- WMoRu2 (space group Pmmm): r2SCAN volume 14.7 Å³ per atom
- ZnZr₅ (space group P-62m, no. 189): HSE06 formation energy 0.00 eV per atom
- Al₂Fe₃Si (space group P4/mmm, no. 123): BEEF-vdW (remark: doubtful: it relaxed to a cell whose proportions differ from the given one's by over 8%) volume 11.4 Å³ per atom
- Re₂NbTa₃ (space group P4/mmm, no. 123): SevenNet-0 (machine-learned potential) elastic constant C44 39.26 GPa, Poisson's ratio (Hill average) 0.433, longitudinal speed of sound in a polycrystal 4.136 km/s, transverse speed of sound in a polycrystal 1.423 km/s, elastic Debye temperature 186.8 K
- WGeSi (space group C2/m, no. 12): SCAN density of states within about 0.2 eV of the Fermi level 0.104 states/eV per atom
- In₂YLaS₆ (space group Pmn2₁, no. 31): r2SCAN hole mass (harmonic mean over directions) 0.631 m_e, highest zone-centre vibration of the computed cell 326.8 cm⁻¹
- SnTiTe4 (space group P2/m), at 1.5 GPa: HSE06+D3(BJ) density of states within about 0.2 eV of the Fermi level 0.279 states/eV per atom
- ZnRh₂Si₂ (space group P4/mbm, no. 127): PBEsol density of states within about 0.2 eV of the Fermi level 0.406 states/eV per atom
- TiZrN₂O (space group C2/m, no. 12): HSE06 calculated smallest direct gap 1.883 eV
- Ir₃Cu (space group Cmmm, no. 65), -2.4% uniaxial strain parallel to [100]: PBEsol (remark: without LO-TO splitting) highest zone-center phonon 242 cm⁻¹
- TaLaSr₂O₆ (space group C2/m, no. 12): SevenNet-0 (machine-learned potential) elastic Debye temperature 367.4 K
- AlBAs₂ (space group P-4m2, no. 115), -0.5% (001) biaxial strain: r2SCAN lowest optical phonon at the zone centre (negative if imaginary) 132.1 cm⁻¹, mean lattice thermal conductivity at 300 K 89.22 W/(m K), lattice thermal conductivity across the c axis at 300 K 93.70 W/(m K), lattice thermal conductivity along the c axis at 300 K 80.28 W/(m K), mean lattice thermal conductivity at 300 K with a single isotope of each element 90.44 W/(m K)
- Cd₂BeSe₃ (space group P3m1, no. 156): MS0 volume 24.8 Å³ per atom
- Na2CdI4 (space group Cmmm): PBEsol+D3(BJ) formation energy -1.28 eV per atom
- ScP2 (space group P6/mmm): HSE06 calculated band gap 0.00 eV
- AlIn₂N₃ (space group P3m1, no. 156), -1.5% uniaxial strain parallel to [0001]: HSE06 calculated band gap 1.45 eV